Computed values

According to r²SCAN+rVV10, Hf₀.₅Zr₀.₅O₂ with niobium on 12.5% of its cation sites and charge-compensating vacancies on 3.12% of its cation sites, in the polar orthorhombic Pca2_1 phase (fully relaxed, single Zr₁₄Hf₁₃Nb₄O₆₄ SQS) has a mean Bader charge of Nb of 2.86 e, a mean Bader charge of Hf of 2.73 e, a mean Bader charge of Zr of 2.69 e and a mean Bader charge of O of -1.32 e. According to r²SCAN+rVV10, niobium- and nitrogen-doped tetragonal HfO₂ (space group P42/nmc) with Nb on 6.25% of the cation sites and N on 3.12% of the anion sites (fully relaxed, single Hf₃₀Nb₂O₆₂N₂ SQS) has a mean Bader charge of Nb of 2.73 e, a mean Bader charge of Hf of 2.73 e, a mean Bader charge of O of -1.36 e and a mean Bader charge of N of -1.57 e. At the r²SCAN+rVV10 level, monoclinic (P21/c) Hf₀.₅Zr₀.₅O₂ with Nb on 6.25% of cation sites and N on 3.12% of anion sites (fully relaxed, single Hf₁₅Zr₁₅Nb₂O₆₂N₂ SQS) shows a mean Bader charge of Nb of 2.78 e, a mean Bader charge of Hf of 2.72 e, a mean Bader charge of Zr of 2.67 e, a mean Bader charge of O of -1.34 e and a mean Bader charge of N of -1.61 e. According to r²SCAN+rVV10, antipolar orthorhombic (Pbca) ZrO2 with Nb on 12.5% of the cation sites and compensating vacancies on 3.12% of the cation sites (stress-free, one quasi-random Zr27Nb4O64 cell) has a mean Bader charge of Nb of 2.86 e, a mean Bader charge of Zr of 2.69 e and a mean Bader charge of O of -1.31 e. According to r²SCAN+rVV10, Pca2₁ ZrO₂ with Ca on 3.12% and Nb on 6.25% of the cation sites (fully relaxed, single Zr₂₉Nb₂CaO₆₄ SQS) has a mean Bader charge of Nb of 2.88 e, a mean Bader charge of Zr of 2.69 e, a mean Bader charge of Ca of 1.58 e and a mean Bader charge of O of -1.33 e. According to r²SCAN+rVV10, polar orthorhombic (Pca21) Hf0.5Zr0.5O2 with Ca on 6.25% of the cation sites and Nb on 12.5% of the cation sites (stress-free, one quasi-random Hf13Zr13Nb4Ca2O64 cell) has a mean Bader charge of Nb of 2.87 e, a mean Bader charge of Hf of 2.73 e, a mean Bader charge of Zr of 2.69 e, a mean Bader charge of Ca of 1.58 e and a mean Bader charge of O of -1.33 e. According to r²SCAN+rVV10, antipolar Hf₀.₅Zr₀.₅O₂ (orthorhombic, Pbca, No. 61) with site occupancies of 12.5% Nb (cation) and 6.25% N (anion) (fully relaxed, single Hf₁₄Zr₁₄Nb₄O₆₀N₄ SQS) has a mean Bader charge of Nb of 2.77 e, a mean Bader charge of Hf of 2.72 e, a mean Bader charge of Zr of 2.67 e, a mean Bader charge of N of -1.55 e and a mean Bader charge of O of -1.34 e.